Calculated properties

| Compound | Case | Functional | Remark | C_Q (e²qQ/h) of ¹⁷O [MHz] | Asymmetry parameter of the nuclear quadrupole interaction |
|---|---|---|---|---|---|
| reduced-density amorphous InGaZnO₄ (ρ = 5.53 g cm⁻³) | O atom (of a hydroxyl; neighbours In at 2.19 Å (which has 6 O), In at 2.20 Å (6 O); H at 0.965 Å; 0.97 Å from the defect) at interstitial H (charge +1; as a hydroxyl; nearest metals In at 2.7 Å, In at 2.7 Å, Ga at 2.9 Å, In at 3.6 Å and Ga at 4.0 Å) | r2SCAN | such values missed their lab check; a learned potential made the glass; the sign means little, as η is near 1 | -6.31 | 0.90 |